1. unsupported (001) nanosheet comprising 6 cationic layers of orthorhombic Pca21-Hf0.5Zr0.5O2, polar axis c, Hf and Zr in alternating planes, 1×2 cell, with 2 OH⁻ on the positive face and 2 H⁺ on the negative face, doped with 1 Zn for Hf and 1 O vacancy per 53 Å² cell, dopants in the outermost cation layer at the positive face: LDA on r2SCAN+rVV10 geometries (remark: not checked against measurements; the doped film is only metastable) ΔE_sol for host + wurtzite ZnO → doped host + monoclinic HfO2 0.421 eV per Zn
2. palladium silicide in No. 189, helium hopping between interstitial positions: r2SCAN+rVV10 on rescaled r2SCAN geometries (remark: not checked against measurements) classical energy barrier to three-dimensional migration (no ZPE) 2.03 eV, 3D diffusion barrier with r2SCAN zero-point correction 2.03 eV
3. bare θ-TaN(0001), ending in Ta, ordered monolayer of the amine C10H6F17N (R-NH2 → RNH2*, R = 1H,1H,2H,2H-perfluorodecyl): optB88-vdW on rev-vdW-DF2 geometries (remark: not checked against measurements; the uncoated surface has a lower, rebuilt form; a small difference, which magnifies errors) energy change per molecule added on taking the packing density from 2.69 to 3.36 per nm² (negative if energy is released) -2.7 eV, energy change per molecule added on taking the packing density from 3.36 to 3.84 per nm² (negative if energy is released) -2.1 eV
4. monoclinic ZrO2 in P21/c, As on Zr's site, net spin 0 μB at charge +1 and 1 μB at charge 0: DFT-r2SCAN (remark: one charge is never the lowest (negative U)) ΔQ (+1/0) 4.49 amu^½ Å, largest single-atom relaxation between charge states +1 and 0 0.50 angstrom
5. amorphous ternary oxide containing indium and gallium in a mole ratio of 1 to 2, O atom (bonded to 1 In and 2 Ga at 1.91 to 2.11 Å), non-defective cell, melt-quench realization 7: r2SCAN with semicore states (remark: such values missed their lab check; a learned potential made the glass) ¹⁷O quadrupole coupling constant (C_Q) 4.45 MHz
6. hydroxylated α-cristobalite SiO2(101) (single silanols, 4.9 OH/nm²), surface O atom (bonded to Si, and to Fe of the adsorbate; accepting an H bond from O; 0.5 Å below the adsorbate-free surface's top heavy atom) beside the adsorbed product of the step O-Fe(C5H5)* + O3 → O-Fe(C5H5O3)* (earlier: FeCp2 binds at O-H and loses Cp as CpH), at a coverage of 0.61/nm²: r2SCAN+rVV10 (remark: the product may have lower forms) d(O–Si) 1.60 angstrom, bond length between surface O and adsorbate Fe 1.88 angstrom, hydrogen-bond distance to the H of the donor O–H group 2.08 angstrom
7. gallium nitride, pair made of gallium-site aluminum and gallium-site magnesium, charge 0, spin 1/2, about C1 symmetry, nucleus: Ga with 4 N at 1.91 to 1.96 Å, 5.0 Å from the atom with the most spin: DFT-HSE06 (remark: may not be the lowest state of this charge; not fully relaxed; the cell is far too small for this state; the isotropic part lacks core polarization) smallest-magnitude principal value of the ⁶⁹Ga hyperfine tensor -26.1 MHz, ⁶⁹Ga principal hyperfine coupling constant (second largest in magnitude) -30.7 MHz, ⁶⁹Ga principal hyperfine coupling constant (largest in magnitude) -31.3 MHz
8. atomic fluorine on the silicon-terminated (112) face of tetragonal WSi2 precovered with oxygen at 12.1 atoms/nm², surface cell area 1.24 nm²: r2SCAN+rVV10//rev-vdW-DF2 (remark: the same calculation in rev-vdW-DF2 missed its lab check on clean surfaces; the surface itself rearranges; the layer rearranges into a higher form than its reference, and a lower one may exist; may include a further rebuilding of the surface) adsorbate binding energy (negative = attractive) -5.71 eV, change in E_ads with respect to the pristine surface (positive = less strongly bound) -0.10 eV
9. InMe3 adsorbed on GaAs(110), with one OH on each top Ga and one H on each top As, molecular adsorption, coverage 0.74 nm⁻²: ωB97M-V//r2SCAN+rVV10 (remark: not checked against measurements; the surface is metastable, as it has a lower form; at best metastable, as a reacted form is lower in r2SCAN+rVV10) electronic adsorption energy ΔE_ads, exothermic negative -1.10 eV
10. Si3H8 on the Si-terminated RhSi(011) surface (MnP type, axes b < a < c) with a precoverage of 7.6 Cl per nm², surface cell area 1.58 nm²: r2SCAN+rVV10//rev-vdW-DF2 (remark: the same calculation in rev-vdW-DF2 missed its lab check on clean surfaces; an adsorbed state may be short-lived; it may split as it lands; it binds differently on the clean surface) change in E_ads with respect to the pristine surface (positive = less strongly bound) 0.98 eV
11. amorphous indium gallium zinc oxide with an atomic ratio of In:Ga:Zn = 3:2:1, O atom (bonded to 2 In and 2 Ga at 1.89 to 2.47 Å), non-defective cell, melt-quench realization 8: r2SCAN with semicore states (remark: such values missed their lab check; a learned potential made the glass) ¹⁷O quadrupole coupling constant (C_Q) 3.97 MHz
12. amorphous ternary oxide containing indium and zinc in a mole ratio of 1 to 3, O atom (bonded to 1 In and 3 Zn; 3.07 Å from the defect) at an O vacancy (charge 0; the missing O was bonded to 2 In and 1 Zn; nearest metals Zn at 1.2 Å, In at 1.9 Å, In at 2.1 Å, Zn at 3.2 Å and Zn at 3.4 Å): HSE06 on r2SCAN geometries (remark: such values missed their lab check; a learned potential made the glass) ¹⁷O quadrupole coupling constant (C_Q) 2.85 MHz
13. CH3CH2CH2N(CH3)CH3 adsorbed on Ni/Si-terminated NiSi(010) (axes b < a < c): detailed balance with unit sticking on optB88-vdW//rev-vdW-DF2 (remark: the same calculation in rev-vdW-DF2 missed its lab check on binding energies) log10 k_des (s⁻¹) at 200 °C 4.6, log10 k_des (s⁻¹) at 300 °C 6.9, log10 k_des (s⁻¹) at 400 °C 8.5
14. NH2N adsorbed on the Rh (100) facet: rev-vdW-DF2 closest N(ads)–Rh(surf) contact 2.14 angstrom, intra-adsorbate N–N bond length 1.39 angstrom, d_N–H of the adsorbed species 1.02 angstrom
15. Mo–Cl bond scission in surface-bound Mo((CH3)3CN)2Cl2, yielding Mo((CH3)3CN)2Cl* and Cl*, on a (110) molybdenum surface with 14.3 coadsorbed Zn atoms per nm², surface cell area 1.75 nm²: harmonic transition-state theory on rev-vdW-DF2 (remark: this method missed its lab check on clean surfaces' barriers; may be too fast, as any rise to the separated fragments isn't counted) log10 of the reaction probability per incident gas molecule at 300 °C 0.0
16. one ruthenium atom on an unsupported, defect-free monolayer of 1T-PtSe2: HSE06+rVV10 on r2SCAN+rVV10 geometries (remark: the same calculation in r2SCAN+rVV10 missed its lab check; may not be converged; at its deepest site the atom has taken the place of one Pt, which it pushed off) binding energy at the most stable site, relative to the free atom (positive = bound) 3.03 eV
17. hydroxylated α-Al2O3(0001), with 15.3 bridging OH per nm², reaction O-Si(OEt)3* + H2O → O-Si(OH)(OEt)2* + EtOH (co-reactant's ligand exchange; following O-H* + Si(OEt)4 → O-Si(OEt)3* + EtOH; the grafted Si is bonded to one O of the surface), 1.37 nm² cell: r2SCAN+rVV10 saddle-point distance R(Si···O) of the bond formed in the reaction 1.85 angstrom, H-O distance at the transition state (a bond that the reaction forms, shorter of two) 1.02 Å, H-O distance at the transition state (a bond that the reaction forms, longer of two) 2.41 Å, transition-state O-H bond length, shorter of the two bonds broken 0.98 angstrom, transition-state O-H bond length, longer of the two bonds broken 1.59 angstrom, TS bond length of the scissile Si-O bond 1.70 angstrom
18. aluminum in No. 225, kink in the {100}-microfaceted close-packed step (A step) on the (111) surface, using the kinked (15 13 23) surface without reconstruction, kink separation 12.8 Å, terraces of width 9.3 Å: r2SCAN+rVV10 on rescaled PBEsol geometries (remark: this method missed its lab check; not converged with the slab's thickness or the k-mesh) kink energy 77 meV, estimated mean separation of thermally excited kinks (25 °C, independent-kink approximation) 3.1 nm, estimated mean separation of thermally excited kinks (200 °C, independent-kink approximation) 1.2 nm, estimated mean separation of thermally excited kinks (400 °C, independent-kink approximation) 0.82 nm
19. gas-phase ion-pair formation e⁻ + Y(OH)(OEt)2 → Y(OH)(OEt)⁺ + OEt⁻ + e⁻: ωB97M-V//ωB97X-D3(BJ) (remark: not checked against measurements) thermochemical threshold E_th(0 K) 8.64 eV
20. baddeleyite-type hafnium oxide, pair made of hafnium-site lanthanum and hafnium-site silicon, charge 0, spin 1/2, about C1 symmetry, nucleus: Hf with 7 O at 2.01 to 2.33 Å, 2.11 Å from the atom with the most spin: DD-PBE0 on HSE06 geometries (remark: a lower, rearranged state exists) local spin population from Voronoi analysis -0.002 electrons
21. hydroxylated MgO(111) surface (13.1 bridging OH/nm²), those unreacted O-H bonds that were held in place (6 per cell) around the step O-H* + MoO2Cl2 → O-MoO2Cl* + HCl, cell area 0.9 nm²: finite-field PBEsol (remark: not checked against measurements; each bond is taken as a local mode) total stretching-mode intensity I_IR before the reaction step (surface-normal field) 14 km/mol
22. amorphous ternary oxide containing gallium and zinc in a mole ratio of 5 to 1, O atom (neighbours Ga at 1.84 Å (which has 4 O), Ga at 1.89 Å (4 O), Ga at 1.92 Å (4 O); 2.33 Å from the defect) at an O vacancy (charge +2; the missing O was bonded to 3 Ga; nearest metals Ga at 1.9 Å, Ga at 2.2 Å, Ga at 2.3 Å, Ga at 3.0 Å and Ga at 3.5 Å): DFT-r2SCAN (remark: not checked against measurements; a learned potential made the glass; without the cell's charged background, about 0.2 eV higher per unit of positive charge; with the core hole its sign may differ) initial-state O 1s core-level binding energy shift relative to the O average in the defect-free film 0.75 eV, defect-induced initial-state shift in the O 1s binding energy of the same atom 1.05 eV
23. 6-layer stack of BN in Ab Bc Ca Ab Ca Bc stacking, anion positions in capital letters, lowest atomic plane first: rev-vdW-DF2 with spin-orbit coupling (remark: not checked against measurements) layer-projected weight of the conduction band minimum (CBM) on layer 5 from the bottom 15 %, layer-projected weight of the conduction band minimum (CBM) on layer 6 from the bottom 4 %
24. an O vacancy with added H and OH near the interface of SiO2 on Si0.75Ge0.25(001) strained to Si, 0.3 Å into the Si0.75Ge0.25 from interface 1: HISS (remark: one site in one model; shallow levels aren't counted; a lower structure may be missing) defect charge q stable over the whole Si0.75Ge0.25 bandgap 0.00 e